First-principles data

WSi3C4 (space group Amm2)
functional: GFN1-xTB (tight binding)
elastic Debye temperature θD: 599.0 K

magnesium cadmium zinc sulfide MgCdZn2S4 (space group #156)
functional: PBEsol
elastic Debye temperature θD: 296.9 K